r²SCAN gives a neutral H interstitial in Ga2Al3As4Sb [Imm2] (30-atom cell) a largest shift of a host atom of 0.307 Å.
r²SCAN predicts that the neutral francium self-interstitial in Fr2ScInCl6 [Fm-3m] (30-site supercell) has a largest shift of a host atom of 0.969 Å.
HSE gives the neutral selenium self-interstitial in MgZn4Se5 [I-4] (30-site supercell) a largest shift of a host atom of 1.055 Å.
r²SCAN predicts that neutral interstitial hydrogen in SrCa3Au4 [P4/mmm] (32-site supercell) has a largest shift of a host atom of 0.055 Å.